DFT results

With GW (G0W0 from PBE), we obtain for Hf3ZrO8 (hafnium zirconium oxide) (P1) a computed Eg^dir of 6.015 eV. Calculations on TlReS4 (I41/amd) (at 2 GPa) with PBE yield a computed Eg^dir of 0.886 eV. Calculations on Cs2SiBrI5 (I4mm) with PBEsol yield a computed Eg^dir of 0.167 eV. Calculations on PbAl2TiO6 (P4/mmm) (at 2.5 GPa) with revPBE yield a computed Eg^dir of 0.945 eV. With PBE+D3(BJ), we obtain for W4S3Se5 (P3m1) ((0001)-plane biaxial strain: +3%) a computed Eg^dir of 0.901 eV. Calculations on ZnCdTe2 (zinc cadmium telluride) (P-4m2) ((001)-plane biaxial strain: +1.2%) with PBE0 yield a computed Eg^dir of 2.612 eV. With PBE+D3(BJ), we obtain for wurtzite AlN (P63mc) (-1.5% uniaxial strain along [11-20]) a computed Eg^dir of 4.142 eV. In the lab, unstrained AlN (hexagonal, P63mc) shows a band gap of 5.9 eV (293 K). With HSE06@PBE, we obtain for a sheet of Hf4P2TeSe3Cl2 (remark: doubtful: the step to a band edge, which was taken from another method's bands, may not hold here) a computed Eg^dir of 0.309 eV. Calculations on Ga2PAs (Pmn21) (-1% biaxial strain in the (001) plane) with HSE06@PBE yield a computed Eg^dir of 1.958 eV. Experiment gives GaP0.5As0.5 (alloy, F-43m) a smallest direct gap of 2.04 eV (polycrystal, 1e+17 carriers per cm³, 300 K, electroreflectance). With HSE06@PBE, we obtain for BGaAl2Sb4 (Cm) a computed Eg^dir of 0.689 eV. With PBE0, we obtain for Cd5S3Se2 (R3m) ((0001)-plane biaxial strain: -1%) a computed Eg^dir of 2.274 eV. With PBEsol, we obtain for Sc2LuAlO6 (P-6m2) a computed Eg^dir of 3.562 eV. With HSE06@PBE, we obtain for Rh2O3(II)-type gallia a computed Eg^dir of 3.856 eV. In experiments on Ga2O3 (β, C2/m), the smallest direct gap is 4.9 eV (ARPES). Calculations on Pb6SeTe5 (C2/m) ((100) biaxial strain, ε∥ = +2.4%, ε⊥ = 0) with HSE06@PBE yield a computed Eg^dir of 1.160 eV. With GW (G0W0 from PBE), we obtain for tetragonal perovskite barium titanium oxide ((001)-plane biaxial strain: -0.75%) a computed Eg^dir of 4.021 eV. When unstrained BaTiO3 (tetragonal, P4mm) is measured, the smallest direct gap is 3.05 eV (single crystal, 298 K, from k^2 extrapolation, optical absorption edge). With PBE+D3(BJ), we obtain for Cs2SnPbCl3Br3 (Pm) (at a pressure of 4.5 GPa) a computed Eg^dir of 1.443 eV. Calculations on Bi2Te3 (R-3m) (+2% biaxial strain in the (0001) plane) with HSE03 yield a computed Eg^dir of 0.347 eV. When unstrained Bi2Te3 (R-3m) is measured, the smallest direct gap is 0.18 eV. With GW (G0W0 from PBE), we obtain for wurtzite AlSb (P63mc) a computed Eg^dir of 1.680 eV. Experimentally, AlSb (F-43m) has a smallest direct gap of 2.22 eV (300 K, optical). With HSE06, we obtain for GaAlAs2 (gallium aluminum arsenide) (P-4m2) (lattice parameters set to GaAlP2 values) a computed Eg^dir of 1.940 eV. Calculations on NaLaZr2O6 (sodium lanthanum zirconium oxide) (Fm-3m) with HSE06@PBE yield a computed Eg^dir of 4.833 eV. With revPBE, we obtain for a 2D sheet of BiSbSTe2 (under an in-plane biaxial strain of -1%) a computed Eg^dir of 1.200 eV. With mBJ, we obtain for brookite (titania) a computed Eg^dir of 3.260 eV. Measurements on TiO2 (Pbca) find a band gap of 3.0 eV (brookite). With HSE06@PBE, we obtain for CSi3 (P3) a computed Eg^dir of 1.457 eV. With MS2, we obtain for Na2LiInP2 (sodium lithium indium phosphide) (P-4m2) a computed Eg^dir of 0.958 eV.